First-principles data

At the DFT (r2SCAN) level, BaCu5ZnP2 [P4/mmm] shows a reflectance (450 nm) of 38 %, a reflectance (550 nm) of 39 %, a reflectance (633 nm) of 45 % and a reflectance (650 nm) of 45 %.
According to DFT (r2SCAN), ZrGaS [P4/nmm] has a reflectance (450 nm) of 36 %, a reflectance (550 nm) of 38 %, a reflectance (633 nm) of 45 % and a reflectance (650 nm) of 44 %.
According to DFT (r2SCAN), Rh3Mg3Sb [R-3m] has a reflectance (450 nm) of 54 %, a reflectance (550 nm) of 61 %, a reflectance (633 nm) of 57 % and a reflectance (650 nm) of 56 %.
According to DFT (r2SCAN), SnIn2Sc [P4/mmm] has a reflectance (450 nm) of 63 %, a reflectance (550 nm) of 68 %, a reflectance (633 nm) of 69 % and a reflectance (650 nm) of 69 %.